Calculated properties

The (100) face of Zr3SnN (#63) (5.1 Å thin film) was studied in r2SCAN meta-GGA, where its work function φ equals 3.5 eV.
Within HSE06 hybrid DFT, the (100) face of Ba3Pd7In2 (#12) (14.0 Å thin film) is found to have a work function φ of 3.2 eV.
As substituting for S in Be2SSe (P-4m2) (6.25% As) was studied in r2SCAN meta-GGA, where its unit-cell parameter a equals 3.563 Å, its c equals 5.001 Å, its mean dopant-site bond length (CN = 4) equals 2.242 Å and its per-atom volume change ΔV/V_0 equals 0.640 %.
Pb3SnS4 (#12) was studied in DFT (PBEsol), where its cell volume per atom equals 25 A^3/atom.
Ni on the Ir site (Ni_Ir) (site 1 of 2) in Ir2Co3 (#187) (x_Ni = 25%) was studied in DFT-LDA, where its DOS near E_F (about ±0.4 eV) equals 1.296 states/eV per atom, its spin polarisation near the Fermi level equals -13.50 %, its net spin magnetic moment per cell equals 9.741 μB and its maximum site-projected spin moment equals 1.650 μB.
The (100) surface of Cr3NAs (I4/mcm) (7.9 Å film) was studied in PBEsol+DMFT, where its max. long-lived d moment (PM state) equals 3.746 μB and its maximum equal-time d-shell moment equals 3.939 μB.
Within r2SCAN meta-GGA, MnFe4Ni (#38) (remark: doubtful) is found to have a frequency of the lowest Γ-point optical mode (negative values denote imaginary frequencies) of 121.5 1/cm.
B on the Ga site (B_Ga) (site 5 of 5) in Ga7AlP6As2 (#35) (x_B = 7.14%) was studied in HSE06 hybrid DFT, where its calculated largest spacing between adjacent energy levels near the Fermi level equals 1.868 eV and its calculated highest occupied to lowest unoccupied eigenvalue gap equals 1.868 eV.
Within SCAN+rVV10, the (001) face of PoSe3 (#229) (17.6 Å thin film) (remark: doubtful: it includes the strain energy of another functional's geometry) is found to have a surface energy per unit area of 0.4 J/m^2.
Within r2SCAN meta-GGA, a neutral Hf-site vacancy (V_Hf) in HfPTe (#12) (30-atom supercell, referenced to the pure elements) is found to have a formation energy of 4.9 eV.
Within rVV10, a two-dimensional crystal of Ti2SnPtSe8 (#12) (2-layer stack) is found to have a DOS near E_F (about ±0.2 eV) of 0.226 states/eV per atom.
Within AM05, ZrNb3V8 (#156) is found to have a DOS near E_F (about ±0.4 eV) of 1.212 states/eV per atom.
Within optB88-vdW, Ta on the Zr site (Ta_Zr) in zirconium tungstate (ZrW2O8) (#31) (substitution level 1/4) (remark: doubtful: the moment doesn't fit the electron count, so bands are partly filled on this k-mesh) is found to have a calculated largest spacing between adjacent energy levels near the Fermi level of 3.211 eV and a calculated highest occupied to lowest unoccupied eigenvalue gap of 0.000 eV. Experimentally, undoped ZrW2O8 (P213) has a band gap of 4.0 eV (powder).
Ni12AlAgCu2 (#2) was studied in HSE06 hybrid DFT (remark: doubtful: it includes the strain energy of another functional's geometry), where its E_form equals -0.1 eV/atom.
Neutral Nb on the Cu site (Nb_Cu) in NbRh2Cu (#123) (32-atom supercell, referenced to the pure elements) was studied in HSE06 hybrid DFT (remark: doubtful: it includes the strain energy of another functional's geometry), where its formation energy equals 0.6 eV.
Within SevenNet-l3i5 (machine-learned potential), TaW3GeSi7 (P4mm) is found to have a second-order elastic constant C44 of 106.3 GPa and a ν (Hill average) of 0.310.
Pt on the Co site (Pt_Co) in Ti2IrCo (#166) (substitution level 1/8) was studied in r2SCAN meta-GGA, where its DOS near E_F (about ±0.4 eV) equals 0.636 states/eV per atom, its spin polarisation near the Fermi level equals 1.22 %, its net spin magnetic moment per cell equals 1.631 μB and its maximum site-projected spin moment equals 1.689 μB.
Sn on the P site (Sn_P) (site 2 of 4) in Ga6AlP4As3 (#44) (substitution level 1/8) was studied in SCAN+rVV10 (remark: doubtful: it includes the strain energy of another functional's geometry), where its substitution energy E_sub equals 1.9 eV.
Within r2SCAN meta-GGA, Y4P4Te3Se (Cm) is found to have a calculated band gap of 0.0 eV.
Within MACE-MPA-0 (machine-learned potential), Ta3VMn2Os2 (#107) is found to have a transverse elastic wave velocity in the polycrystal of 2.531 km/s and a θ_D^el of 345.5 K.
The (110) face of Fe2Co (#139) (9.9 Å thin film) was studied in HSE06 hybrid DFT (remark: doubtful: the cells may be in different spin or electronic states, so their differences needn't come from the stated change), where its net magnetization equals 2.6 μB/atom.
CaYS2 (#123) was studied in PET-OMat-S (machine-learned potential), where its E_form equals -2.1 eV/atom.
Within r2SCAN meta-GGA, UTcC2 (#62) is found to have a DOS near E_F (about ±0.4 eV) of 1.204 states/eV per atom.
Within MVS, neutral Pt on the Ga site (Pt_Ga) (site 2 of 3) in Ba2Pt3PdGa4 (#21) (simulation box of 30 atoms) is found to have a DOS near E_F (about ±0.4 eV) of 0.484 states/eV per atom.
Cu6BiO8 (Fm-3m) was studied in OFR2, where its DOS near E_F (about ±0.4 eV) equals 0.563 states/eV per atom.
Within r2SCAN meta-GGA, Au on the Zn site (Au_Zn) in RbLiZnO2 (#12) (substitution level 1/6) is found to have a substitution energy E_sub of 4.0 eV.
The (11-20) face of MgSc2Se (#166) (5.4 Å thin film) was studied in HSE06 hybrid DFT, where its work function φ equals 3.2 eV.
Within SevenNet-0 (machine-learned potential), a neutral Si-site vacancy (V_Si) (site 2 of 5) in Si5C7 (#25) (in the silicon-rich limit, using a cell of 48 atoms) (remark: doubtful: it relaxed to a cell whose proportions differ from the given one's by over 8%) is found to have a formation energy of 0.1 eV.
Within DFT (PBEsol), the (100) surface of CoPtCu (I4mm) (10.6 Å film) is found to have an average nearest-neighbour interatomic distance of 2.420 Å, a z_max − z_min of the slab's atomic positions of 9.329 Å and a minimum atomic pair distance r_min of 2.241 Å.
SrCaRuCuZn6 (#8) was studied in r2SCAN meta-GGA, where its DOS near E_F (about ±0.4 eV) equals 0.414 states/eV per atom.
The (100) surface of Y2Sc3GaN6 (C2/m) (6.9 Å film) was studied in HSE06 hybrid DFT, where its calculated band gap equals 1.8 eV.
Fe5Co2Pd2Ni (#123) was studied in HISS (remark: doubtful: the cell isn't fully relaxed), where its DOS near E_F (about ±0.4 eV) equals 0.380 states/eV per atom, its spin polarisation near the Fermi level equals -40.27 % and its maximum site-projected spin moment equals 3.656 μB.